HISS predicts that interstitial H near the interface of amorphous Al2O3 on ZnO(11-20) (depth 0.8 Å in ZnO from interface 1, O-bonded (1) at charge +1, Zn-bonded (2) at charge -1) (remark: one site in one model; one charge is only metastable; not converged with the cell's size; its depth differs with its charge; the same calculation in HSE06 missed its lab check) has a transition level above valence band of ZnO (+1/0) of 5.79 eV and a transition level above valence band of ZnO (+1/-1) of 3.79 eV.